First-principles data

| Crystal | Space group | Functional | Remark | Energy of mixing from HfZr2O6 and HfSi2O6 in the C2 structure [meV/atom] |
|---|---|---|---|---|
| HfZrSiO6 | P1 | PBE | doubtful: it includes the strain energy of another functional's geometry | -4.283 |